Simulation summary

PtCuAl(11$\bar{2}$0) slab [P$\bar{3}$m1], 4.2 Å slab by HSE (remark: doubtful: it includes the strain energy of another functional's geometry) -> E$_{surf}$ 1.50 J/m^2
Nb$_{6}$TeSe [Pm$\bar{3}$] by HSE -> density of states within about 0.4 eV of the Fermi energy 0.420 states/eV per atom, mixing energy relative to Nb$_{3}$Te and Nb$_{3}$Se in the Pm$\bar{3}$n structure 17.91 meV atom⁻¹
Ag$_{12}$Ga$_{3}$Sn [P4/mmm], Si at the Ga position (site 2 of 2), substituted fraction x = 1/6 by r²SCAN (remark: doubtful: the k-mesh, or the interpolation on it, may be too coarse) -> a-axis length 4.122 angstrom, cell parameter along the c axis 16.39 angstrom
Sr$_{3}$Zn$_{2}$Sn$_{4}$(0 1 0) slab [C2/m], 9.3 Å slab by DFT-LDA (remark: doubtful: it includes the strain energy of another functional's geometry) -> E$_{surf}$ 0.86 J/m^2
WRuCu$_{2}$Al$_{6}$ [C2], Au at the Cu position (14-fold site), substituted fraction x = 1/6 by r²SCAN -> density of states within about 0.4 eV of the Fermi energy 0.431 states/eV per atom
BaTiV$_{2}$O$_{8}$(1 1 0) slab [C2/m], 14.1 Å slab by HSE -> valence band maximum below the vacuum level 5.83 eV
MgHf$_{2}$Ni$_{4}$Al(10$\bar{1}$0) slab [P$\bar{3}$m1], 10.7 Å slab by GGA-PBEsol -> density of states within about 0.2 eV of the Fermi energy 0.595 states/eV per atom
Bi$_{2}$Sb$_{2}$STe$_{5}$ [Cm], nanosheet, thickness of 2 layers by rev-vdW-DF2 -> valence band maximum below the vacuum level 5.15 eV
BaPdSn [P2$_{1}$3], neutral Sn self-interstitial, periodic cell with 24 atoms by r²SCAN+SOC -> density of states within about 0.4 eV of the Fermi energy 0.425 states/eV per atom
Mo3Ni2N [P4132], O substituting for N, 1 in 4 by r²SCAN (remark: doubtful: the average over energy may be far from the value at the Fermi level itself, and can even change the other way) -> density of states within about 0.4 eV of the Fermi energy 0.576 states/eV per atom
La2AsTe [R-3m], (11-20) surface, 11.0 Å film by DFT-LDA (remark: doubtful: it includes the strain energy of another functional's geometry) -> E$_{surf}$ 1.09 J/m^2
rock-salt TiC [Fm-3m], Cr substituting for Ti, 6.25% Cr by GGA-PBEsol -> a-axis length 4.275 angstrom, doped-site bond distance d$_{avg}$, averaged over the 6 nearest neighbours 2.096 angstrom, volumetric strain based on volume per atom -1.263 %
FeSi-type RuSi, Nb at the Ru position, substituted fraction x = 1/16 by GGA-PBEsol -> ΔE$_{sub}$ 0.84 eV
CaCuAl(1 0 0) slab [Pnma], 3.5 Å slab by GAM (remark: doubtful: it includes the strain energy of another functional's geometry) -> E$_{surf}$ 1.13 J/m^2
TaFe$_{4}$In [F$\bar{4}$3m], neutral In antisite on the Ta site, 24-atom cell, μ$_{i}$ = μ$_{i}$(pure element) by HSE (remark: doubtful: it includes the strain energy of another functional's geometry) -> formation energy E$_{f}$ 0.65 eV
Cu$_{2}$MnSiS$_{4}$ [I$\bar{4}$2m], Ga at the Si position, substituted fraction x = 1/5 by vdW-DF2 -> total magnetization of the cell 24 μ_B, max. atomic spin moment m$_{s}$ 4.142 μ_B